Computed values

1. CaInIrO6 (No. 163), neutral vacancy on the O sublattice (V_O), O-rich limit: r2SCAN formation energy of the unrelaxed defect 1.98 eV, change in net magnetisation -1.9 μB
2. CdZnTe2 (P-4m2), In on Cd's site, in the growth that favours it most: r2SCAN+rVV10 with HSE06 band edges energy of formation for net charge +1 with the electron chemical potential at the VBM -0.71 eV, energy of formation for net charge -1 with the electron chemical potential at the VBM 2.77 eV
3. Bi7O5F11(100) surface (No. 5), top layer F, then BiF, from the bulk band edges: r2SCAN electron affinity χ 2.59 eV
4. Ti2Pt2AlSb (I-42d), (001) surface, ending in half a plane of Pt over Ti2AlSb: r2SCAN outward shift δz of outer Pt atoms with respect to mid-slab -0.33 Å
5. cupric arsenate(011) surface (No. 2), top layer Cu, then O: r2SCAN outward shift δz of outer Cu atoms with respect to mid-slab -0.84 Å
6. ordered BeTe0.5Se0.5 (No. 122), H interstitial defect (H_i), at the defect's most favorable μ limit: r2SCAN with HSE06 band edges energy of formation for net charge +1 with the electron chemical potential at the VBM 1.28 eV, energy of formation for net charge -1 with the electron chemical potential at the VBM 3.50 eV
7. YWN3 (No. 15), Y-site Tm (Tm_Y), 4e site at (0, 0.09, 0.25), most favorable growth conditions for the defect: r2SCAN with HSE06 band edges energy of formation for net charge +2 with the electron chemical potential at the VBM 0.46 eV, energy of formation for net charge +1 with the electron chemical potential at the VBM 0.10 eV, energy of formation for net charge 0 with the electron chemical potential at the VBM 0.10 eV
8. stannite copper cadmium tin sulphide (No. 121), Cd-site Eu (Eu_Cd), at the defect's most favorable μ limit: r2SCAN with HSE06 band edges formation energy for E_F in the middle of the band gap 1.08 eV
9. Fe2ScF9(10-10) surface (No. 164), top layer a half-occupied layer of F, then FeF, 2 F and ScF: r2SCAN+U surface energy σ 0.77 J/m2
10. Sc2Nb(100) surface (No. 12), top layer ScNb, then Sc: r2SCAN isotropic surface stress f (tensile positive) 1.1 N/m
11. BaSr2O3 (No. 71), Ba-site K (K_Ba): r2SCAN with HSE06 band edges (remark: further charges may be stable) (0/-1) charge transition level above the VBM 0.62 eV, (0/-1) charge transition level below the CBM 3.30 eV
12. YMg2Ni9 (No. 166), single Mg ↔ Y site swap, charge: 0: r2SCAN E_f (close antisite pair) 0.79 eV
13. Y2NiRu(001) surface (No. 123), top layer a half-occupied layer of Ni, then Y: r2SCAN vacuum work function 3.75 eV
14. Rh2Al5(0001) surface (No. 194), top layer a half-occupied layer of Al, then 3 Al: r2SCAN outward shift δz of outer Al atoms with respect to mid-slab -0.09 Å
15. AgZn2AlS4(110) surface (No. 121), top layer S, then 2 Zn, from the bulk band edges: r2SCAN electron affinity χ 4.01 eV
16. Ag2MgSnSe4(001) surface (No. 82), top layer a half-occupied layer of AgMg, then 2 Se, from the bulk band edges: HSE06 electron affinity χ 5.21 eV